[r2SCAN] Ca₆GaN₅ (calcium gallium nitride) (space group P6₃/mcm): density = 3.04 g/cm³, energy above competing phases = -16 meV/atom, cohesive energy = 4.25 eV/atom
[r2SCAN] Ti3N2 (space group C2/m): density = 5.07 g/cm³, cohesive energy = 6.36 eV/atom, states at Fermi level = 0.497 per eV per atom
[r2SCAN+rVV10] Ag₃Sn₂Ge₃P₆ (space group I4̄3m): density = 5.55 g/cm³, energy above competing phases = -19 meV/atom, cohesive energy = 3.64 eV/atom
[r2SCAN+rVV10] Cu₂MoO₄ (copper molybdenum oxide) (space group Fddd): density = 4.91 g/cm³, energy above competing phases = 87 meV/atom, cohesive energy = 5.03 eV/atom
[r2SCAN+rVV10] Sn₃GeTe₄ (space group R3m): density = 6.25 g/cm³, energy above competing phases = 19 meV/atom, cohesive energy = 3.27 eV/atom
[r2SCAN] Sc₂O₂(TeO₃) (space group P2₁/c): density = 4.46 g/cm³, energy above competing phases = 10 meV/atom, cohesive energy = 5.90 eV/atom
[r2SCAN] Pd₂PtP (palladium platinum phosphide) (space group Pnma): density = 12.28 g/cm³, energy above competing phases = 27 meV/atom, cohesive energy = 4.76 eV/atom, states at Fermi level = 0.37 per eV per atom
[r2SCAN] TbTi₂Ga₄ intermetallic (space group I4/mmm): density = 7.15 g/cm³, energy above competing phases = 26 meV/atom, states at Fermi level = 0.51 per eV per atom
[r2SCAN+rVV10] La₁₆MnCu₁₅Sb₃₂ (lanthanum manganese copper antimonide) (space group I4̄2m): density = 7.44 g/cm³, energy above competing phases = 0 meV/atom, cohesive energy = 4.32 eV/atom, states at Fermi level = 0.27 per eV per atom
[r2SCAN+rVV10] ZnGa₂GeN₄ (space group I4̄2m): density = 6.14 g/cm³, energy above competing phases = 5 meV/atom, cohesive energy = 4.42 eV/atom
[r2SCAN+rVV10] InSb₃Se₆ (space group P2₁/m): density = 5.73 g/cm³, energy above competing phases = 11 meV/atom, cohesive energy = 3.09 eV/atom
[r2SCAN+rVV10] (NH₄)₂C₄O₆N₈·2H₂O (space group P1̄): density = 1.81 g/cm³, energy above competing phases = 363 meV/atom, cohesive energy = 4.19 eV/atom
[r2SCAN] La4S3I (space group P63/mmc): density = 5.84 g/cm³, energy above competing phases = 18 meV/atom, cohesive energy = 5.37 eV/atom, states at Fermi level = 0.71 per eV per atom
[r2SCAN+rVV10] SrSmAlO₄ (strontium samarium aluminum oxide) (space group I4mm): density = 6.50 g/cm³, energy above competing phases = -16 meV/atom
[PBEsol] CaFe₂P₂ (calcium iron phosphide) (space group I4/mmm): density = 5.13 g/cm³, energy above competing phases = -106 meV/atom, states at Fermi level = 0.38 per eV per atom
[r2SCAN+rVV10] CdGeAsP (space group I212121): density = 5.14 g/cm³, energy above competing phases = 5 meV/atom, cohesive energy = 3.14 eV/atom